Computed values

- Mo1 Ta3 W2 in Cmmm: HSEsol density of electronic states g(E) within roughly 0.4 eV on either side of the Fermi level 0.629 states/eV per atom
- Fe1 Ga4 Rh5 in P4/mmm, (110)-oriented surface, 6.3-Å-thick slab: PBEsol+DMFT largest long-lived d-shell local moment in the paramagnetic state 2.999 μ_B, largest instantaneous d-electron local moment 3.136 μ_B
- Cu2 In2 Sb1 in C2/m, (100)-oriented surface, 8.6-Å-thick slab: HSE06 (remark: doubtful: it includes the strain energy of another functional's geometry) specific surface energy 0.5 J/m²
- Ge1 Pd9 Ti2 in P4/mmm, substitutional lithium on the palladium site (LiPd) (site 3 of 4), sublattice concentration 1/36: HSE06 substitutional energy 0.6 eV
- Au1 Cu1 Mg1 Y1, (110)-oriented film, thickness ~7 Å, Pd replacing the outermost Au atoms: PBEsol average nearest-neighbor distance ⟨dNN⟩ 2.783 angstrom, thickness between the outermost atoms 4.853 angstrom, nearest-neighbour separation between a substitutional atom and the host film 2.710 angstrom
- La3 Mo1 N6 W2 in C2/m: r²SCAN (remark: doubtful: the cell and its end members may not have kept one structure) energy relative to the composition-weighted average of LaMoN₂ and LaWN₂ in their P4/mmm forms -4.954 meV atom⁻¹
- Zr2TiGa2 in P4/mbm, (100) surface, 3.5 Å film: r²SCAN WF 3.9 eV
- ScPd2Cu in I4/mmm, (100) surface, 6.0 Å film: r²SCAN specific surface energy 1.7 J/m²
- AlGaSi2O6 in P31m: PBEsol+D3 (remark: doubtful: it includes the strain energy of another functional's geometry) E_f -2.5 eV/atom
- Cr1 O8 Sb1 Sc2 in Cmmm, substitutional calcium on the scandium site (CaSc), sublattice concentration 1/8: N12 (remark: doubtful: the moment doesn't fit the electron count, so bands are partly filled on this k-mesh) total spin magnetic moment of the cell 3.962 μ_B, highest spin moment of any atom 1.070 μ_B
- Zr2GaC in R3m, (11-20) surface, 6.6 Å film: HSE06 (remark: doubtful: it includes the strain energy of another functional's geometry) specific surface energy 2.0 J/m²
- In3 S2 Se2 in C2/m, (010)-oriented surface, 5.8-Å-thick slab: TASK WF 5.6 eV
- Ge2 Ni3 Zr1 in P6₃/mmc, (101̄0)-oriented surface, 6.8-Å-thick slab: r2SCAN+rVV10 (remark: doubtful: it includes the strain energy of another functional's geometry) specific surface energy 2.3 J/m²
- scheelite-type calcium molybdenum oxide, (001)-oriented surface, 11.3-Å-thick slab: HSE06@PBE CBM depth below vacuum 3.4 eV
- Pd1 Ta1 in P4/nmm, (110)-oriented surface, 11.6-Å-thick slab: LDA density of electronic states g(E) within roughly 0.2 eV on either side of the Fermi level 0.784 states/eV per atom
- HgZn3Te4 in Cm, (010) surface, 10.9 Å film: r2SCAN+D3(BJ) IP 5.3 eV
- KCuH2 in C2/m, neutral Cu vacancy, 32-atom cell, from the pure elements: LDA (remark: doubtful: it includes the strain energy of another functional's geometry) formation enthalpy 1.7 eV
- Br6 Cu2 Ir1 in R3̄: LDA magnetic moment 0.1 Bohr magnetons per atom
- C2 Ga1 Ge1 Hf4 in P6̄m2, (112̄0)-oriented surface, 8.2-Å-thick slab: r2SCAN+rVV10 density of electronic states g(E) within roughly 0.2 eV on either side of the Fermi level 0.583 states/eV per atom
- Fe7Co in Pmmm, neutral Fe vacancy (site 4 of 5), 32-atom cell, Co-rich: r²SCAN formation enthalpy 2.3 eV
- Al8 Fe3 Ru1 Ti4 in P4̄3m: AM05 E_f -0.4 eV/atom
- Cr1 Nb2 W2 in C2/m: PBEsol calculated band gap 0.0 eV
- V2MoFe in Fm-3m: r²SCAN density of electronic states g(E) within roughly 0.2 eV on either side of the Fermi level 0.391 states/eV per atom
- Cu3NiO4 in Fmmm: r²SCAN ρ_calc 6.210 g/cc, average nearest-neighbor distance ⟨dNN⟩ 1.886 angstrom, lattice parameter a 5.674 angstrom, lattice parameter b 5.798 angstrom, lattice constant c 10.19 angstrom, average nearest-neighbor distance around Cu (CN = 4) 1.940 angstrom